First-principles data

1. gate stack of 2 nm HfO2 on 1.6 nm SiO2 with isolated Zr dopants in the HfO2 and an interface dipole of +0.3 V: HSE06 trap levels in multiphonon rate equations with Poisson's equation log10 of the gate threshold voltage drift in mV -0.677